First-principles data

[harmonic transition-state theory on rev-vdW-DF2] elementary step MoBr* + H* → Mo* + HBr* on Mo₃Si(110) with Si termination (remark: this method missed its lab check on barriers; only an estimate, as no saddle converged): log10 of the forward rate constant in site⁻¹ s⁻¹ at 200 °C and unit coverages = -5.6, log10 of the forward rate constant in site⁻¹ s⁻¹ at 300 °C and unit coverages = -2.1, log10 of the forward rate constant in site⁻¹ s⁻¹ at 400 °C and unit coverages = 0.4, log10(k_rev/s⁻¹) at 300 °C, per site at unit coverages = 13.1
[harmonic transition-state theory on optB88-vdW//rev-vdW-DF2] cyclo[C(CHCH)CCHCHCHCH]* → cyclo[C(CCH)CCHCHCHCH]* + H* on Ru(101̄5) (remark: the same calculation in rev-vdW-DF2 missed its lab check on barriers): log10(kf/s⁻¹) at 200 °C = 11.2, log10(kf/s⁻¹) at 300 °C = 11.6, log10(kf/s⁻¹) at 400 °C = 11.8, log10(k_rev/s⁻¹) at 300 °C, per site at unit coverages = 7.1
[harmonic transition-state theory on r²SCAN+rVV10//rev-vdW-DF2] loss of one H atom from adsorbed CH₂NH₂ to the surface, forming CH₂NH* and H*, on Si-terminated TaSi₂(101̄2) (remark: the same calculation in rev-vdW-DF2 missed its lab check on barriers): log10(kf/s⁻¹) at 200 °C = 0.7, log10(kf/s⁻¹) at 300 °C = 2.9, log10(kf/s⁻¹) at 400 °C = 4.4
[harmonic transition-state theory on r²SCAN+rVV10//rev-vdW-DF2] loss of one H atom from adsorbed RuHF₄ to the surface, forming RuF₄* and H*, on Al-terminated RuAl(100) (remark: the same calculation in rev-vdW-DF2 missed its lab check on barriers): log10(kf/s⁻¹) at 200 °C = 8.2, log10(kf/s⁻¹) at 300 °C = 9.0, log10(kf/s⁻¹) at 400 °C = 9.6, log10(k_rev/s⁻¹) at 300 °C, per site at unit coverages = 7.3